Compound	Case	Method	Remark	Result
non-crystalline InGaZnO4	24 Zn atoms, pristine, quenched model 7	HSE06 on r²SCAN geometries	such values missed their lab check; a learned potential made the glass	absolute zinc-67 quadrupolar coupling C_Q averaged over all zinc atoms 21.7 MHz; mean absolute value of C_Q (e²qQ/h) for ⁶⁷Zn in the 17 ZnO4 polyhedra 22.3 MHz; mean absolute value of C_Q (e²qQ/h) for ⁶⁷Zn in the 5 ZnO5 polyhedra 20.2 MHz
amorphous In-Ga-Zn oxide (In:Ga:Zn = 1:1:4)	48 Zn atoms, defect-free, quenched sample 2	HSE06 on r²SCAN geometries	such values missed their lab check; a learned potential made the glass	absolute zinc-67 quadrupolar coupling C_Q averaged over all zinc atoms 21.1 MHz; mean absolute value of C_Q (e²qQ/h) for ⁶⁷Zn in the 42 ZnO4 polyhedra 21.8 MHz; mean absolute value of C_Q (e²qQ/h) for ⁶⁷Zn in the 6 ZnO5 polyhedra 16.3 MHz